Calculated properties

r²SCAN+rVV10 run on antipolar orthorhombic (Pbca) ZrO2 with Al on 6.25% of the cation sites and H on 3.12% of the anion sites, stress-free, one quasi-random Zr30Al2O62H2 cell finished: effective coordination number of Al = 5.8, mean bond length of Al = 1.971 Å, effective coordination number of Zr = 6.8, mean bond length of Zr = 2.141 Å, effective coordination number of H = 3.0, mean bond length of H = 2.095 Å
r²SCAN+rVV10 run on layered hexagonal (held flat) Al0.67Sc0.33N with Si on 2.08% of the cation sites and C on 2.08% of the anion sites, stress-free, one quasi-random Al31Sc16SiCN47 cell finished: effective coordination number of Al = 4.5, mean bond length of Al = 1.975 Å, effective coordination number of Sc = 4.8, mean bond length of Sc = 2.111 Å, effective coordination number of Si = 3.4, mean bond length of Si = 1.810 Å
r²SCAN+rVV10 run on B1-phase AlN with Zn occupying 25% and Mo occupying 8.33% of cation sites, unstressed, disorder represented by a single Al32Zn12Mo4N48 quasirandom cell finished: effective coordination number of Al = 5.7, mean bond length of Al = 2.034 Å, effective coordination number of Zn = 5.8, mean bond length of Zn = 2.145 Å, effective coordination number of Mo = 4.9, mean bond length of Mo = 1.974 Å
r²SCAN+rVV10 run on layered hexagonal (held flat) AlN with Mg on 4.17% of the cation sites and Ge on 4.17% of the cation sites, stress-free, one quasi-random Al44Mg2Ge2N48 cell finished: effective coordination number of Al = 4.7, mean bond length of Al = 1.946 Å, effective coordination number of Mg = 4.9, mean bond length of Mg = 2.061 Å, effective coordination number of Ge = 4.6, mean bond length of Ge = 1.927 Å